Experimentally, AgAsS2 (phase not stated) has a band gap of 2.11 eV (295 K, indirect, polarization parallel to crystal axis, indirect absorption edge). AgAsS$_2$ (R-3, #148) was studied in r2SCANh, where its theoretical band gap equals 2.37 eV.

Within r2SCAN+rVV10, Li$_3$NdSb$_2$ (P-3m1, #164) (remark: 4f levels left out) is found to have a theoretical band gap of 0.00 eV.